At the r2SCAN+rVV10 level, TmNa3Br6 in C2 shows an E_form of -1.9 eV per atom.
At the r2SCAN with spin–orbit coupling level, Ni2Fe4GeSi in P-4m2 shows a nickel orbital moment m_orb for S ∥ c of 0.027 Bohr magnetons and a m_orb(Ni) for M ∥ a of 0.027 Bohr magnetons.
According to DFT-r2SCAN, Sc3AgAu in Cmcm has a mean atoms-in-molecules (AIM) basin volume for Sc of 14.2 Å³, a mean atoms-in-molecules (AIM) basin volume for Ag of 27.1 Å³ and a mean atoms-in-molecules (AIM) basin volume for Au of 31.6 Å³.
At the DFT-r2SCAN level, TlNaAs2O6 in C2/c shows a minimum arsenic–oxygen bond distance d_min of 1.63 Å, a minimum sodium–oxygen bond distance d_min of 2.30 Å and a minimum thallium–oxygen bond distance d_min of 2.80 Å.
At the r2SCAN+rVV10 level, AlPSe4 in C2/c shows a mean atoms-in-molecules (AIM) basin volume for Al of 6.2 Å³, a mean atoms-in-molecules (AIM) basin volume for P of 15.0 Å³ and a mean atoms-in-molecules (AIM) basin volume for Se of 36.7 Å³.
At the r2SCAN+rVV10 level, AuRb3O in P63/mmc shows an E_form of -0.8 eV per atom.
According to DFT-r2SCAN, Mo2BaH8 in Cm has an unsigned quadrupole coupling constant (QCC) of Mo of 5.95 MHz and a highest Mo NQR frequency of 1.63 MHz.
According to DFT-r2SCAN, Al2Rh4MgY in P4/mmm has an elastic tensor component C11 of 254 GPa, an elastic tensor component C12 of 117 GPa, an elastic tensor component C13 of 106 GPa, an elastic tensor component C33 of 277 GPa, an elastic tensor component C44 of 65.9 GPa and an elastic tensor component C66 of 91.3 GPa.
According to DFT-r2SCAN, Ni2Sc2Ge in Immm has a shortest Ni–Ni distance of 2.36 Å, a minimum nickel–germanium bond distance d_min of 2.41 Å and a minimum scandium–nickel bond distance d_min of 2.69 Å.
At the DFT-r2SCAN level, Ca5PdPt2 in I4/mcm shows a reflectivity at 450 nm of 45 %, a reflectivity at 550 nm of 49 %, a reflectivity at 633 nm of 57 % and a reflectivity at 650 nm of 57 %.
At the r2SCAN+rVV10 level, CuBiTe2 in Pnma shows an EFG tensor eigenvalue Vzz for Bi of -26.3 ×10²¹ V/m², an EFG asymmetry parameter η at the Bi site of 0.33, an unsigned quadrupole coupling constant (QCC) of Bi of 268 MHz, a highest Bi NQR frequency of 44.3 MHz, an EFG tensor eigenvalue Vzz for Cu of -0.52 ×10²¹ V/m² and an EFG asymmetry parameter η at the Cu site of 0.49.
According to DFT-r2SCAN, ZnFe5Ti6 in Immm has a magnetic moment per atom of 0.1 Bohr magnetons per atom.
According to DFT-r2SCAN, BaZn2In9 in P6/mmm has a mean atoms-in-molecules (AIM) basin volume for Ba of 32.7 Å³, a mean atoms-in-molecules (AIM) basin volume for Zn of 17.3 Å³ and a mean atoms-in-molecules (AIM) basin volume for In of 28.3 Å³.
At the r2SCAN+rVV10 level, Fr2NaCmCl6 in Fm-3m shows a V/N of 32 Å³/atom.
According to r2SCAN+U shifted to the HSE06 gap, CoAgRb2O4 in Amm2 has a refractive index n (λ → ∞) of 1.91, a high-frequency dielectric constant ε∞ of 3.64, a refractive index at a wavelength of 589 nm of 2.02, a birefringence Δn at long wavelengths of 0.605, an optical birefringence at 589 nm of 0.761 and an Abbe no. of 9.1.
At the DFT-r2SCAN level, AuPd4La2P3 in P-4m2 shows a La-5d N(EF) per eV per La atom of 0.48, a La-4f N(EF) per eV per La atom of 0.11, a Pd-4d N(EF) per eV per Pd atom of 0.37, an Au-5d N(EF) per eV per Au atom of 0.096 and a P-3p N(EF) per eV per P atom of 0.51.